{"formula": "BaSrSi (barium strontium silicide)", "sg": "F-43m", "case": "(110) surface plane, 8.2 Å film", "xc": "MS-B86bl", "conduction band minimum below the vacuum level [eV]": 2.44}
{"formula": "CoPtCu", "sg": "P4mm", "case": "(110) surface, 7.6 Å film", "xc": "WC", "magnetization M [μB/atom]": 0.66}
{"formula": "tungstenite (tungsten disulfide)", "sg": "P63/mmc", "case": "yttrium on the tungsten site (Y_{W}), 1 in 8", "xc": "MS0", "remark": "doubtful: the moment doesn't fit the electron count, so bands are partly filled on this k-mesh", "total spin moment per cell [μ_B]": 2.063, "max. atomic spin moment m_s [μ_B]": 0.371}
{"formula": "ZnCd5STe5", "sg": "P3m1", "case": "neutral cadmium monovacancy (V_{Cd}) (site 4 of 5), 36-atom cell", "xc": "HSE06", "calculated maximum gap around the Fermi energy [eV]": 1.608, "calculated highest occupied to lowest unoccupied eigenvalue gap [eV]": 0.000, "max. atomic spin moment m_s [μ_B]": 0.000}
{"formula": "ScZrTe", "sg": "P4/nmm", "case": "(101) surface, 10.9 Å film", "xc": "HSE06", "density of states within about 0.2 eV of the Fermi energy [states/eV per atom]": 0.778}
{"formula": "Cu2MgSiS4", "sg": "Pmn21", "case": "iridium on the magnesium site (Ir_{Mg}), 1 in 4", "xc": "r2SCAN", "substitutional energy [eV]": 4.70}
{"formula": "Ta2AlO6 (tantalum aluminum oxide)", "sg": "P42/mnm", "case": "(001) surface plane, 17.9 Å film", "xc": "r2SCAN", "surface energy γ [J m⁻²]": 1.60}
{"formula": "Hf2FePtSb2 (hafnium iron platinum antimonide)", "sg": "I-42d", "xc": "r2SCAN", "calculated maximum gap around the Fermi energy [eV]": 1.299, "calculated highest occupied to lowest unoccupied eigenvalue gap [eV]": 1.299}
{"formula": "ordered PbS0.875Se0.125", "sg": "Cmmm", "case": "neutral antisite selenium on the sulfur sublattice (Se_{S}) (site 3 of 3), 32-atom cell, from the pure elements", "xc": "PET-OMat-S (machine-learned potential)", "formation energy E_f [eV]": 0.03}
{"formula": "Rb2SeCl6", "sg": "Fm-3m", "case": "tungsten on the selenium site (W_{Se}), 1 in 4", "xc": "HSE06", "remark": "doubtful", "calculated maximum gap around the Fermi energy [eV]": 1.587}
{"formula": "SrAgP", "sg": "P63/mmc", "case": "(11-20) surface, 4.4 Å film", "xc": "PBEsol", "ionization potential (IP) [eV]": 3.58}
{"formula": "Ge4SSe2Te", "sg": "Pm", "xc": "rVV10", "compression modulus [GPa]": 28}